Computed values

Calculations on ZrSiC2 in P63mc, No. 186 with HSE yield a theoretical widest gap near the Fermi level of 1.575 eV and a theoretical gap between filled and empty levels of 1.575 eV.
With r²SCAN+D3(BJ), we obtain for ordered Ge0.5Si2.5N4 in R-3m, No. 166 a theoretical widest gap near the Fermi level of 3.028 eV and a theoretical gap between filled and empty levels of 3.028 eV.
With PBE0@PBE, we obtain for a neutral Se vacancy in WMoS3Se in P3m1 (24-atom cell) a theoretical widest gap near the Fermi level of 1.690 eV and a theoretical gap between filled and empty levels of 1.690 eV.
Calculations on a neutral Se antisite on the S site (Se_{S}) in ordered ZnS0.5Se0.5 in P3m1, No. 156 (36-atom cell) with HSE06@PBE yield a theoretical widest gap near the Fermi level of 2.672 eV and a theoretical gap between filled and empty levels of 2.672 eV.
Calculations on Li8TiO6 in P63cm, No. 185 with HSE yield a theoretical widest gap near the Fermi level of 5.883 eV and a theoretical gap between filled and empty levels of 5.883 eV.
With PBE0, we obtain for a neutral Ga antisite on the In site (Ga_{In}) in InGaZnO4 in R3m, No. 160 (28-atom cell) a theoretical widest gap near the Fermi level of 3.616 eV and a theoretical gap between filled and empty levels of 3.616 eV. Experimentally, undoped InGaZnO4 (R-3m) has a band gap of 3.5 eV (single crystal).
Calculations on substitutional Sn on the In site (Sn_{In}) in InGa3Se3S in P3m1, No. 156 (under +2% of biaxial strain in the (0001) plane (on the ordered crystal's own axes), 1 in 4) with revPBE+D3(BJ) yield a theoretical widest gap near the Fermi level of 0.395 eV and a theoretical gap between filled and empty levels of 0.000 eV.
Calculations on substitutional Ta on the Nb site (Ta_{Nb}) (site 1 of 2) in NaLiNb2O6 in R3, No. 146 (1 in 8) with PBE0@PBE yield a theoretical widest gap near the Fermi level of 5.823 eV and a theoretical gap between filled and empty levels of 5.823 eV.